{"formula": "4H-silicon carbide", "case": "Mg replacing Si complexed with O replacing C (Mg_Si–O_C), 4H polytype, charge +1, spin 1/2, on the hexagonal site of C and the quasi-cubic site of Si, about C1 symmetry, nucleus: C with 3 Si at 1.85 to 1.86 Å and 1 Mg at 2.16 Å, with the most spin", "xc": "HSE06", "smallest-magnitude principal value of the ¹³C hyperfine tensor [MHz]": -6.20, "intermediate-magnitude principal value of the ¹³C hyperfine tensor [MHz]": -6.24, "largest-magnitude principal value of the ¹³C hyperfine tensor [MHz]": 140, "part of the ¹³C hyperfine constant a_iso due to core-electron spin polarization [MHz]": -56.0}
{"formula": "C", "sg": "Fd-3m", "case": "Hf on C's site, charge -1, spin 1/2, about D2d symmetry, nucleus: C with 4 C at 1.54 to 1.55 Å, 4.37 Å from the atom with the most spin, mean of 8 alike", "xc": "HSE06", "smallest-magnitude principal value of the ¹³C hyperfine tensor [MHz]": 8.07, "intermediate-magnitude principal value of the ¹³C hyperfine tensor [MHz]": 8.15, "largest-magnitude principal value of the ¹³C hyperfine tensor [MHz]": 9.39, "part of the ¹³C hyperfine constant a_iso due to core-electron spin polarization [MHz]": -0.17}